First-principles data

Within HSE06 on HSE06+D3(BJ) geometries, an S atom (bonded to 1 F at 1.57 Å and 3 Mo at 2.33 to 2.34 Å; bonded to the added F; 1.8 Å into the monolayer MoS2 from the interface) at an S vacancy with added 2 F (charge +2; 1.2 Å into the monolayer MoS2 from the interface) in a stack of amorphous SiO$_{2}$ film on a monolayer of MoS$_{2}$ (remark: one small model of the interface) is found to have a S IAO charge (ground state) of 0.61 e.

Within HSE06, an added S atom (bonded to 3 Ga at 2.22 to 2.25 Å; 0.4 Å into the GaN from the interface at the N face (000-1) of GaN) at an N dangling bond (backed by three Ga) with S in place of the N (charge 0; 0.4 Å into the GaN from the interface at the N face (000-1) of GaN) in a stack of SiO$_{2}$ on polar GaN surfaces (remark: one small model of the interface) is found to have a S IAO charge (ground state) of -0.14 e.